First-principles data

crystal; space group; case; method; remark; result
α-quartz SiO2; P3221; Ge on Si's site next to interstitial F, charge 0, spin 1/2, about C1 symmetry, nucleus: O with 2 Si at 1.61 Å, 2.75 Å from the atom with the most spin; PBEsol on HSE06 geometries; HSE06, which gave the structure, may spread the hole too far; "isotropic hyperfine parameter a for ¹⁷O -6.24 MHz; ¹⁷O anisotropic HFCC A_aniso (A∥ = A_iso + 2A_aniso) -3.80 MHz; ¹⁷O C_Q -5.24 MHz; local spin population from Voronoi analysis 0.022 electrons"
monoclinic HfO2; -; complex formed by a nitrogen-on-oxygen substitution and a nitrogen-on-oxygen substitution, charge +3, spin 1/2, on the O site with 3 Hf at a mean 2.08 Å and the O site with 3 Hf at a mean 2.08 Å, about C1 symmetry, nucleus: O with 4 Hf at 2.14 to 2.26 Å, 2.98 Å from the atom with the most spin; r²SCAN on HSE06 geometries; in a test radical the isotropic part was over 25% off the all-electron value; "isotropic hyperfine parameter a for ¹⁷O -3.76 MHz; ¹⁷O anisotropic HFCC A_aniso (A∥ = A_iso + 2A_aniso) -2.45 MHz"